Simulation summary

| crystal | case | method | remark | result |
|---|---|---|---|---|
| dissociation of adsorbed BH₂Br into adsorbed BH₂ and Br on Mo(321) | - | rev-vdW-DF2 | this method missed its lab check | activation energy (E_a) relative to the adsorbed reactant state 0.00 eV; apparent activation energy relative to the gas-phase reactant -2.95 eV |
| dissociation of adsorbed CH₃CH(CH₃)CH(CH₃)CH₃ into adsorbed CH₃CH(CH₃)C(CH₃)CH₃ and H on Ru(0001) | - | optB88-vdW//rev-vdW-DF2 | the same calculation in rev-vdW-DF2 missed its lab check | activation energy (E_a) relative to the adsorbed reactant state 0.98 eV; apparent activation energy relative to the gas-phase reactant 0.17 eV |
| the reaction Ru(chd)(CO)2* → Ru(CO)2* + chd* on Ru/Si-terminated CsCl-type RuSi(110) | chd: 1,3-cyclohexadiene | optB88-vdW//rev-vdW-DF2 | the same calculation in rev-vdW-DF2 missed its lab check | activation energy (E_a) relative to the adsorbed reactant state 1.35 eV |
| HCHO(ads) → CH₂(ads) + O(ads) on Ir(111) at a F precoverage of 13.6 nm⁻² | simulation cell of 1.03 nm² in the surface plane | RPBE//rev-vdW-DF2 | the barrier may be too high, as the path starts above the reactants' lowest state | activation energy (E_a) relative to the adsorbed reactant state 1.76 eV; E_a of the reverse step, with the products adsorbed apart as the reference 0.12 eV |
| bond scission in SiHI₂* yielding SiHI* + I* on hexagonal MoSi₂(101̄1) terminated by Si atoms | - | optB88-vdW//rev-vdW-DF2 | the same calculation in rev-vdW-DF2 missed its lab check; the surface itself rearranges; an adsorbate has partly split | activation energy (E_a) relative to the adsorbed reactant state 0.10 eV |
| the reaction CH3NCHC(CH2)OH* → CH3NCHC(CH2)O* + H* on Ni-terminated δ-Ni2Si(100) (axes b < a < c) | - | rev-vdW-DF2 | this method missed its lab check | activation energy (E_a) relative to the adsorbed reactant state 0.83 eV; apparent activation energy relative to the gas-phase reactant -1.23 eV |
| *IrI₂ → *IrI + *I on the Al/Ir-terminated IrAl(110) facet | - | r2SCAN+rVV10//rev-vdW-DF2 | the same calculation in rev-vdW-DF2 missed its lab check | activation energy (E_a) relative to the adsorbed reactant state 0.75 eV |
| reaction H2* → 2 H* on Al-terminated θ-CuAl2(001) precovered with 15.7 Al per nm² | simulation cell of 1.46 nm² in the surface plane | rev-vdW-DF2 | this method missed its lab check on clean surfaces' barriers; a stray imaginary mode, so a lower structure may lie near; the surface itself rearranges | activation energy (E_a) relative to the adsorbed reactant state 0.72 eV |
| reaction Mo(cyclo[CCHCHCHCHCH])* → Mo* + cyclo[CCHCHCHCHCH]* on Mo/N-terminated β-Mo2N(001) | - | RPBE//rev-vdW-DF2 | - | activation energy (E_a) relative to the adsorbed reactant state 1.37 eV |
| the reaction Al(CH3)(Cp)* → Al(CH3)* + (Cp)* on Al/Sc-terminated Al3Sc(111) | - | r2SCAN+rVV10//rev-vdW-DF2 | the same calculation in rev-vdW-DF2 missed its lab check | activation energy (E_a) relative to the adsorbed reactant state 0.12 eV |
| the reaction CH3CH2CH* → CH3CH2C* + H* on Ni/Si-terminated NiSi(111) | - | r2SCAN+rVV10//rev-vdW-DF2 | the same calculation in rev-vdW-DF2 missed its lab check | activation energy (E_a) relative to the adsorbed reactant state 1.24 eV |
| dissociation of adsorbed TiF₃ into TiF₂* and F* on Al-terminated Al₃Ti(110) | - | RPBE//rev-vdW-DF2 | - | activation energy (E_a) relative to the adsorbed reactant state 0.58 eV |
| the reaction CH3C(C)NH* → CH3CNH* + C* on Rh(111) | - | rev-vdW-DF2 | this method missed its lab check | activation energy (E_a) relative to the adsorbed reactant state 0.76 eV |
| elementary step Ta(NH₂)(HF)F₂(ad) → Ta(NH₂)F₂(ad) + HF(ad) on ε-TaN(101̄1) terminated by N atoms | - | optB88-vdW//rev-vdW-DF2 | the same calculation in rev-vdW-DF2 missed its lab check; a reactant or product has no intact minimum | activation energy (E_a) relative to the adsorbed reactant state 0.10 eV |
| dissociation of adsorbed CH₃CNCH₃ into CH₃NCCH₂* and H* on Al-terminated RuAl(100) | - | r2SCAN+rVV10//rev-vdW-DF2 | the same calculation in rev-vdW-DF2 missed its lab check | activation energy (E_a) relative to the adsorbed reactant state 1.60 eV |
| the reaction SiH3Cl* → SiH2Cl* + H* on Si-terminated PtSi(011) (axes b < a < c) | - | RPBE//rev-vdW-DF2 | the reactant is unbound in this method, so this means little | activation energy (E_a) relative to the adsorbed reactant state 0.37 eV |